Formula, Space group, Method, me* [m0]
Mg5SeS4, I4/mmm, r²SCAN, 0.36
BiNiPaO6, P312, r2SCAN+U, 2.10
Na3AlS3, P2_1/c, r²SCAN, 0.33
BaAs2O6, P6_3/mcm, r²SCAN, 0.51
BiNiIO6, P-31c, r²SCAN, 0.91
Tl2FeSnF6, Pmmn, r2SCAN+U, 0.86
osmium disilicide (OsSi2), Cmce, r²SCAN, 0.51
La2PdPtO6, C2/m, r²SCAN, 1.20